| compound | space group | functional | magnetic moment per atom [μB/atom] |
|---|---|---|---|
| BaMgCoF6 | C2/c | r²SCAN+U | 0.3 |
| NiRh2F12 | P-1, #2 | r²SCAN+U+rVV10 | 0.0 |
| FePdSbO6 | P-31c, #163 | r²SCAN+U | 0.0 |
| Sr6Co(CN2)2N3 | P21212 | r2SCAN | 0.0 |